r2SCAN+rVV10 gives ordered Sn₀.₂₅Si₀.₇₅ (space group P4̄m2, #115) a bulk modulus K of 80 GPa. DFT (r2SCAN) gives a rock salt zirconium monophosphide(100) slab a workfunction of 3.7 eV. DFT (r2SCAN) gives a BaLa₂O₂(011̄2) slab (space group P3̄m1, #164) an E_surf of 0.3 J m-2. RPBE gives a fcc elemental iron(111) slab an E_ads(H) from RPBE of -0.58 eV, an E_ads(N) from RPBE of -0.82 eV and a ΔE_H* − ΔE_N* (RPBE) of 0.24 eV. DFT (r2SCAN) gives CsCl-type GdAl (space group Pm-3m) a net magnetic moment μ of 0.0 μ_B/atom. HSEsol predicts that Ag16MgBe7Si8Te32 (space group I-4) has an average volume per atom of 27 Å³/atom. DFT (r2SCAN) gives Bi₁₅Sc₁₆NbO₄₈ (space group P1, #1) an average volume per atom of 14 Å³/atom. hybrid DFT (HSE06) predicts that BaGaN (space group Cmcm) has a net magnetic moment μ of 0.0 μ_B/atom. DFT (r2SCAN) predicts that Ni4Zn3Si (space group Im-3m) has an average volume per atom of 11 Å³/atom. hybrid DFT (HSE06) predicts that Ba₂Nb₂O₇ (space group Cmc2₁, #36) has an average volume per atom of 15 Å³/atom. r2SCAN+U, scaled to measurement predicts that MgSbF₅ (space group Pnma, #62) has a Mn²⁺ luminescence energy from r2SCAN+U of 2.06 eV. r2SCAN+rVV10 predicts that a HgCd₂Se₂S(010) slab (space group Imm2, #44) has a depth of the valence band maximum below the vacuum level in semilocal DFT of 5.98 eV and a χ (semilocal DFT) of 5.43 eV. DFT (r2SCAN) predicts that the (211) surface of Co2TiSi (space group Fm-3m) has a workfunction of 3.9 eV. r2SCAN+rVV10 predicts that Ge₇TaTe₁₆ (space group I4̄, #82) has an average volume per atom of 34 Å³/atom. DFT (r2SCAN) predicts that Zr₆PtSb₂ (space group P6̄2m, #189) has an elastic shear modulus of 65 GPa and a Young modulus of 166 GPa. Experiment gives Nb2Ge (phase not stated) a band gap of 0 eV (a metal, no gap). DFT (r2SCAN) gives Nb₂Ge (space group I4/mcm, #140) a calculated E_gap of 0.0 eV.